Computed values

InRb2CsBr2Cl2 [P2/m] by DFT (r2SCAN) (remark: doubtful: the cell and its end members may not have kept one structure) => mixing energy relative to CsRb2InBr4 and CsRb2InCl4 in the P2/m structure 14.50 meV/atom
CsRb2InBrCl3 [Pm] by DFT (LDA) (remark: doubtful: the cell and its end members may not have kept one structure) => mixing energy relative to CsRb2InBr4 and CsRb2InCl4 in the P2/m structure 7.132 meV/atom